tetragonal (P42/nmc) ZrO2 with N on 3.12% of the anion sites and Cl on 3.12% of the anion sites, stress-free, Zr32O60N2Cl2 cell
functional: r²SCAN+rVV10
remark: the tetragonal cell is distorted, and is tetragonal only on average
V per cation: 34.76 Å3

layered hexagonal (held flat) AlN with Zn on 8.33% of the cation sites and Hf on 8.33% of the cation sites, clamped to the wurtzite phase's (0001) plane at -2% biaxial strain, one quasi-random Al40Zn4Hf4N48 cell
functional: r²SCAN+rVV10
V per cation: 19.38 Å3
c/a ratio: 1.505
average in-plane stress (positive = tensile, negative = compressive): -42.5 GPa